DFT results

Li2FeInO4 (Pmm2)
functional: r2SCAN
site magnetic moment (max.): 3.62 μ_B
saturation magnetization: 0.00 T
min(E_non-FM) − EFM: -187 meV per magnetic atom